Computed values

1. Sr$_{2}$La$_{4}$Mg$_{2}$RuO$_{12}$ in I4/mmm: r²SCAN transport spin polarisation -100 %
2. Ba$_{2}$MnPuSe$_{5}$ in Cmc2$_{1}$: r2SCAN+rVV10 transport spin polarisation 100 %
3. Rb$_{2}$U$_{2}$SnSe$_{6}$ in C2/m: r2SCAN+rVV10 transport spin polarisation 100 %
4. Ag5Cr2Cl12 in C2/m: r2SCAN+U transport spin polarisation 1 %
5. Cs2RbCr2Br7 in I4/mmm: r2SCAN+U+rVV10 transport spin polarisation 100 %
6. SrCuCrSe$_{3}$ in Cmcm: r²SCAN transport spin polarisation 88 %
7. Na3InU3Se8 in R-3m: r2SCAN+rVV10 transport spin polarisation 76 %
8. Ag$_{2}$VF$_{8}$ in C2/m: r2SCAN+rVV10 transport spin polarisation -100 %